First-principles data

Compound & Symmetry & System & Method & N(E) within ~0.4 eV of EF [states/eV per atom] & Spin polarization around the Fermi energy [%] & Maximum atom-resolved spin moment [Bohr magnetons] \\
\hline
Cu13Co2 & C2/m, monoclinic & - & HSE06 & 0.238 & -5.27 & 1.982 \\
HfZrV2Se8 & P2/m, monoclinic & under 1 GPa pressure & rev-vdW-DF2 & 0.514 & 55.74 & 1.208 \\